Within DD-PBE0 on HSE06 geometries, a nitrogen monovacancy paired with a boron substitutional on aluminum in wurtzite aluminium nitride (P63mc, No. 186) (charge +2, spin 1/2, about Cs symmetry, nucleus: N with 4 Al at 1.85 to 1.92 Å, 1.85 Å from the atom with the most spin, mean of 2 alike) is found to have an isotropic ¹⁴N hyperfine coupling a of 6.11 MHz, an axial ¹⁴N hyperfine coupling b (A∥ = a + 2b) of 1.54 MHz, a quadrupole coupling eQVzz/h of ¹⁴N of 0.54 MHz and a net spin on the atom (in its Voronoi cell) of 0.029 electrons.

A C atom (in a molecule with no bond to the surface; bonded to 2 H, O and C; one of 3 alike) of intact adsorbed (3-aminopropyl)triethoxysilane on β-Si3N4(0001) termination carrying 6.0 NH2 + 6.0 NH per nm² (surface coverage 0.67 nm⁻²) was studied in HSE06 ΔSCF on r2SCAN+rVV10 geometries (remark: not checked against measurements), where its core-level C 1s binding-energy shift (relative to C bonded to 2 H, O and C in gaseous APTES) equals -0.78 eV.

Within HSE06 at r2SCAN's lattice, a sodium substitutional on gallium in wurtzite gallium(III) nitride (charge +1, C3v symmetry, local vibrational mode: the 3rd highest of 3, mostly of atoms other than the defect's Na, in a phonon gap) (remark: its lab check passed, but had no case like this; the ground state's spin is unsure) is found to have a harmonic wavenumber of 449 cm-1.

Within HSE06 ΔSCF on r2SCAN+rVV10 geometries, a surface Hf atom (bonded to 6 O, and to O of the adsorbate; 3.0 Å below the adsorbate-free surface's top heavy atom) beside intact adsorbed SO2 on a-HfO2 with OH coverage of 6.7 nm⁻² (surface coverage 0.84 nm⁻²) (remark: its lab check passed, but had no case like this; one small patch, and a learned potential made the glass; less sure for a transition metal in a compound) is found to have a core-level Hf 4f7/2 binding-energy shift (relative to the substrate's own line) of 0.43 eV.

Ge-Si oxidation in GeH(SiH3)(OH)-SiH3 (cluster model for SiGe) by peroxyethanoic acid with added HF, aqueous (nonconcerted oxidation, 3 additional explicit H₂O, 1 M preformed etchant complex) was studied in LC-ωPBE-D3(BJ)/SMD//B3LYP-D4 (remark: this method missed its lab check), where its Gibbs energy of the reactant complex relative to the separated reactants (25 °C) equals 17.1 kJ/mol, its Gibbs energy of the first transition state relative to the separated reactants (Si-O forms and 3 H transfers, 25 °C) equals 65.1 kJ/mol, its Gibbs energy of the intermediate relative to the separated reactants (with the bond whole, 25 °C) equals 65.9 kJ/mol, its Gibbs energy of the second transition state relative to the separated reactants (Ge-O forms, Ge-Si breaks, O-O breaks and 3 H transfers, 25 °C) equals 99.4 kJ/mol and its Gibbs energy of the product complex relative to the separated reactants (25 °C) equals -435.0 kJ/mol.

A Ga atom (neighbours O at 1.81, 1.82, 1.82 and 2.01 Å; nearest metal In at 2.85 Å; 2.9 Å from the defect) at an O vacancy (charge +2; the missing O was bonded to 1 In, 2 Ga and 1 Zn; nearest metals Zn at 2.4 Å, Ga at 2.5 Å, In at 2.8 Å, Ga at 2.9 Å and Ga at 3.5 Å) in amorphous In-Ga-Zn-O (In:Ga:Zn = 3:2:1) was studied in r2SCAN ΔSCF (remark: not checked against measurements; a learned potential made the glass; without the cell's charged background, about 0.2 eV higher per unit of positive charge), where its core-level Ga 2p binding-energy shift (relative to its element's mean in the defect-free film) equals 0.55 eV.

Within LAK on r2SCAN geometries, an O atom (bonded to 3 In and 1 Ga at 1.84 to 2.36 Å) in amorphous In-Ga-Zn-O (In:Ga:Zn = 2:1:1) (defect-free, melt-quenched sample 8) (remark: such values missed their lab check; a learned potential made the glass) is found to have a quadrupole coupling C_Q of ¹⁷O of -1.98 MHz.

Within r2SCAN with a full core hole, an O atom (neighbours Zn at 1.96 Å (which has 4 O), Zn at 1.98 Å (4 O), In at 2.06 Å (5 O)) in low-density a-InGaZnO4 (ρ = 5.53 g/cm³) (defect-free, melt-quenched sample 5, broadened by 1 eV, energy scale aligned to the experimental peak of ZnO) (remark: such values missed their lab check; a learned potential made the glass) is found to have an onset of the O K-edge absorption (where the cross-section reaches 0.25 Mb) of 530.67 eV, a centroid of the O K-edge absorption (over 528 to 548 eV) of 538.36 eV, a peak energy of the O K-edge absorption (1st of 2 peaks) of 534.3 eV and a peak energy of the O K-edge absorption (2nd of 2 peaks) of 540.9 eV.

Within r2SCAN, Cl at the coincidence-site interface formed by Ru(0001) and low (α) quartz SiO2(0001) with O termination (solute coverage 1 atom per 0.82 nm², 13:4 coincidence cell, 13.9° rotation, SiO2 strained -0.9% and -0.9%) (remark: not checked against measurements; an idealized interface, with no sites tried inside the SiO2; a lower, rearranged form isn't counted; may depend strongly on the coverage) is found to have a segregation energy from a substitutional site in bulk Ru (negative if bound) (most stable site) of -3.69 eV.

Within r2SCAN+rVV10, zinc blende GaN with Zn on 12.5% of the cation sites and Ge on 12.5% of the cation sites (stress-free, one quasi-random Ga36Zn6Ge6N48 cell) (remark: not checked against measurements) is found to have a lattice constant a of 4.492 Å.

the gas-phase ligand exchange Ir(hfac)(CO)2 + BH3 → IrH(CO)2 + BH2OC(CF3)(CHC(CF3)(O)) (hfac: hexafluoroacetylacetonate) was studied in transition-state theory with Eckart tunneling on ωB97M-V//ωB97X-D3(BJ) (remark: not checked against measurements; overstated, as the saddle lies below the reactants), where its log10 of the rate constant in cm³ molecule⁻¹ s⁻¹ (100 °C, high-pressure limit) equals -13.9, its log10 of the rate constant in cm³ molecule⁻¹ s⁻¹ (200 °C, high-pressure limit) equals -13.7, its log10 of the rate constant in cm³ molecule⁻¹ s⁻¹ (300 °C, high-pressure limit) equals -13.6 and its log10 of the rate constant in cm³ molecule⁻¹ s⁻¹ (400 °C, high-pressure limit) equals -13.5.

Within HSE06, an Al atom (bonded to 5 O at 1.80 to 2.01 Å; 3.2 Å from the defect's centre; 1.8 Å into the amorphous Al2O3 from the interface) at an O vacancy (charge +2; 2.1 Å into the amorphous Al2O3 from the interface) in a stack of amorphous Al2O3 film on amorphous In3GaZn2O8 (remark: one small model of the interface; includes a wider rearrangement of the stack; atoms move off their sites) is found to have an intrinsic-atomic-orbital (IAO) charge of Al (ground state) of 1.34 e.

Hydrogen at an interstitial site paired with a silicon monovacancy in alpha-quartz silicon dioxide (energetically preferred configuration in each charge state) was studied in r2SCAN (remark: depends on the cell's size; not checked against measurements), where its relaxation volume (charge 0) equals 1.4 Å³.

Within r2SCAN molecular dynamics, the recoil ejection of Zn from the surface of (10-10) facet of wurtzite-structure ZnO, bare before replacement of O by 2 Cl at 1.5 nm⁻² (kick along the outward normal to the Zn atom, which has 2 Zn-O and 2 Zn-Cl bonds to the surface and lies 2.85 Å below the highest atom, 1.34 nm² cell at 0 K, one trajectory after a recoil of 13.85 eV, the departing fragment being the kicked atoms with any ligands that hung on them, less any that have broken away) is found to have a kinetic energy of the departing fragment along the normal (at 67.82 fs) of 5.75 eV, a kinetic energy of the departing fragment along the normal (at 81.35 fs) of 4.78 eV, a kinetic energy of the departing fragment along the normal (at 93.7 fs) of 4.01 eV, a kinetic energy of the departing fragment along the normal (at 110.21 fs) of 3.10 eV, a kinetic energy of the departing fragment along the normal (at 128.18 fs) of 2.32 eV and a kinetic energy of the departing fragment along the normal (at 147.98 fs) of 1.73 eV.

Reacted O3 (split into 3 × O (on S and Zn)) on bare zinc-blende ZnS(110) (surface coverage 0.82 nm⁻²) was studied in r2SCAN on r2SCAN+rVV10 geometries (remark: other products may be lower), where its shift of the vacuum level by the adsorbate (relative to the adsorbate-free surface) equals 0.38 eV.

An ordered monolayer of the thiol C12H23F3S (R-SH → RS* + ½ H2, R = 12,12,12-trifluorododecyl) on bare Ni(111) (3.85 molecules per nm², 1 per cell) was studied in rev-vdW-DF2 (remark: not checked against measurements), where its reaction energy per molecule (from the uncoated surface and the gas, negative if favourable) equals -2.60 eV, its reaction energy per area (from the uncoated surface and the gas, negative if favourable) equals -10.0 eV/nm² and its work function of the uncoated surface equals 5.37 eV.

Within r2SCAN on HSE06 geometries, hydrogen at an interstitial site paired with an aluminum monovacancy in theta-aluminium oxide (charge -1, spin 1/2, on the Al site with 4 O at a mean 1.77 Å, about Cs symmetry, nucleus: Al with 6 O at 1.87 to 1.97 Å, part of the defect, 3.56 Å from the atom with the most spin) is found to have a quadrupole coupling eQVzz/h of ²⁷Al of 5.95 MHz and a net spin on the atom (in its Voronoi cell) of 0.000 electrons.

Within HSE06 on r2SCAN geometries, an O atom (bonded to 2 In and 1 Ga; 3.40 Å from the defect) at interstitial H (charge +1; as a hydroxyl; nearest metals Ga at 2.4 Å, Ga at 2.5 Å, In at 3.0 Å, Ga at 3.2 Å and Ga at 3.3 Å) in a-InGaO (In:Ga = 1:2) (remark: such values missed their lab check; a learned potential made the glass; includes a lasting rearrangement of the glass) is found to have a quadrupole coupling C_Q of ¹⁷O of -4.59 MHz.

The ligand transfer F* + SiHCl(CH3)2 → Cl* + SiHF(CH3)2, which hands Cl to a top Ga atom (originally bonded to 5 F) on fivefold site of GaF3(01-12) (surface unit cell of 2.01 nm²) was studied in RPBE//r2SCAN+rVV10 (remark: not checked against measurements; the ligand ends on another atom), where its reaction energy (from the most strongly bound state found to the separated products) equals 0.37 eV.

Ir_2/m-ZrO2(-111) (clean surface) was studied in r2SCAN+rVV10 (remark: this method missed its lab check; reactions weren't searched for, so a lower one may exist), where its energy of a form that breaks surface bonds, relative to the lowest intact form equals -0.18 eV.

Within r2SCAN, ruthenium monosilicide (Pm-3m, No. 221) (compressive loading in the [111] direction, uniaxial stress state) is found to have a volume change (at 0.8% compressive strain) of -0.2 %, a volume change (at 2% compressive strain) of -0.5 %, a volume change (at 4% compressive strain) of -1.0 %, a volume change (at 6% compressive strain) of -1.6 %, a volume change (at 8% compressive strain) of -2.4 % and a volume change (at 10% compressive strain) of -3.2 %.

the reaction MoCp2* → Mo(Cp)* + (Cp)* on Mo/N-terminated β-Mo2N(001) was studied in harmonic transition-state theory on r2SCAN+rVV10//rev-vdW-DF2 (remark: the same calculation in rev-vdW-DF2 missed its lab check on barriers; an adsorbate's ring lies on the surface, and has nearly left its metal), where its log10 of the forward rate constant in s⁻¹ (200 °C) equals 8.2, its log10 of the forward rate constant in s⁻¹ (300 °C) equals 9.3 and its log10 of the forward rate constant in s⁻¹ (400 °C) equals 10.1.

Within LAK on r2SCAN geometries, an In atom (bonded to 7 O at 2.13 to 2.58 Å) in amorphous In-Ga-Zn-O (In:Ga:Zn = 2:1:2) (defect-free, melt-quenched sample 5) (remark: such values missed their lab check, which had only other elements; a learned potential made the glass) is found to have a quadrupole coupling C_Q of ¹¹⁵In of -95 MHz.

The etch step (*Si)3SiBr + H2O(g) → (*Si)3Si(OH) + HBr(g) (H2O replacing Br) on Si(111):Br (1 Br per top Si) (1.15 nm² supercell) was studied in r2SCAN+rVV10, where its length of the new Si-O bond in the product equals 1.64 Å.